DFT results

r2SCAN ΔSCF on r2SCAN+rVV10 geometries predicts that a C atom (in C5HF6O2, which has no bond to the surface; bonded to O and 2 C; one of 2 alike) of reacted hexafluoroacetylacetone (enol) (split into C5HF6O2 (with no bond to the surface) and H (on N)) on Si3N4 (amorphous, 4.3 NH2 + 4.3 NH per nm²) (coverage 0.86 per nm²) (remark: not checked against measurements; one small patch, and a learned potential made the glass; the surface is metastable, as it has a lower form; other products may be lower) has an initial-state part of the C 1s shift (relative to C bonded to O and 2 C in gaseous Hhfac, a mean over 2 such atoms) of -2.14 eV.
HSE predicts that C on Si's site next to N on O's site in α-quartz SiO2 (P3221) (in its lowest form at each charge) (remark: not checked against measurements) has a lowest principal value of the elastic dipole (positive if it expands the crystal) (charge -1, Fermi level at the valence band top) of -7.9 eV, a middle principal value of the elastic dipole (positive if it expands the crystal) (charge -1, Fermi level at the valence band top) of -5.4 eV and a highest principal value of the elastic dipole (positive if it expands the crystal) (charge -1, Fermi level at the valence band top) of -3.0 eV.
optB86b-vdW on r2SCAN geometries predicts that Ga migration by the interstitial mechanism in MoC (P-6m2) (remark: not checked against measurements) has a migration barrier (within the (001) plane) of 1.27 eV, a upper bound on the migration barrier (in all three dimensions) of 4.42 eV and a solution energy at the highest saddle (against bulk Ga) of 8.35 eV.
HSE predicts that a Si vacancy near the interface of pseudomorphic Si0.5Ge0.5 on Si(001) (7.5 Å into the Si from interface 1, at a site bonded to 4 Si) (remark: one site in one model; this method missed its lab check; includes rebonding) has a vertical level above valence band of Si0.5Ge0.5 (charge -1 to -2) of 0.73 eV, a relaxation energy after the vertical transition (charge -1 to -2) of 0.36 eV, a vertical level above valence band of Si0.5Ge0.5 (charge -2 to -1) of 0.19 eV, a relaxation energy after the vertical transition (charge -2 to -1) of 0.18 eV and a mass-weighted displacement ΔQ between the charge states (-1/-2) of 6.0 amu^½ Å.
PBEsol on r2SCAN geometries predicts that Ru-site Sb in amorphous Ru72B28 (mean over sites) (remark: the same calculation in r2SCAN missed its lab check; a learned potential made the glass; some hops differ from the host atom's; only 1 site gave a value; sites were chosen for an easy hop of the host's atom) has an activation energy of the vacancy hop relative to Ru's own (barrier difference less binding) of -1.54 eV.
r²SCAN gives the Mo_Zn defect in zincite (ZnO) (charge +2, 2 unpaired electrons) (remark: its structure depends on the supercell's size) a displacement of Mo from the lattice site of 0.32 Å.
rev-vdW-DF2 predicts that the reaction AlH(CH3)2* → Al(CH3)2* + H* on Al-terminated γ-TiAl(110) precovered with 3.7 CH3CH(CH3)O per nm² (1.37 nm² cell) (remark: this method puts whole depositions too far uphill; an adsorbed state may be short-lived; the layer rearranges into a higher form than its reference, and a lower one may exist; the search may have missed a lower arrangement of the layer) has a reaction energy (each species adsorbed separately) of -0.95 eV.
ωB97M-V/SMD//B3LYP-D4 predicts that water-induced Si–N bond scission in aqueous Si(CH3)2(NH2)-NHSiH3 (a molecular model of SiCN) (3 further explicit waters, in pure water, associative path) (remark: this method missed its lab check) has a Gibbs energy of the reactant complex relative to the separated reactants (25 °C) of 17.5 kJ/mol, a Gibbs energy of the intermediate relative to the separated reactants (adduct, 25 °C) of 6.1 kJ/mol, a Gibbs energy of the second transition state relative to the separated reactants (Si-N breaks and 2 H transfers, 25 °C) of 49.9 kJ/mol and a Gibbs energy of the product complex relative to the separated reactants (25 °C) of -15.8 kJ/mol.
HSE predicts that the V_O-V_O complex in ZrSiO4 (I41/amd) (charge -3, spin 1/2, about C1 symmetry, nucleus: O with 1 Si at 1.61 Å and 2 Zr at 2.18 to 2.42 Å, 3.73 Å from the atom with the most spin) has an isotropic ¹⁷O hyperfine coupling a of -6.32 MHz, an axial ¹⁷O hyperfine coupling b (A∥ = a + 2b) of -1.09 MHz, a net spin on the atom (in its Voronoi cell) of 0.020 electrons, a net s spin on the atom (in its PAW sphere) of 0.001 electrons and a net p spin on the atom (in its PAW sphere) of 0.003 electrons.
RPBE//rev-vdW-DF2 predicts that the decomposition step of surface-bound cyclic CH2CH2CH2CH2CH to cyclic CH2CH2CH2CHCH plus adsorbed H on Al/Ru-terminated RuAl(110) has an activation barrier from the adsorbed reactant of 0.10 eV.
r2SCAN on HSE06 geometries predicts that the O_i-Si_Zr complex in m-ZrO2 (charge +1, spin 1/2, about C1 symmetry, nucleus: Si with 6 O at 1.73 to 1.87 Å, part of the defect, 1.85 Å from the atom with the most spin) has a net spin on the atom (in its Voronoi cell) of -0.007 electrons.
dielectric-dependent r2SCAN hybrid on r2SCAN geometries gives interstitial H at the In core of the perfect 60° dislocation in InP (F-43m) (Burgers vector 1/2⟨110⟩, line along ⟨110⟩, glide plane (111), core structure: glide set, with a 5/7 ring and a single period, one defect per 16.7 Å of line) (remark: the same calculation in r2SCAN missed its lab check in Si; includes the potential of a charged line, which depends on the cell) a binding energy to the dislocation (positive if they attract, charge +1) of 0.54 eV.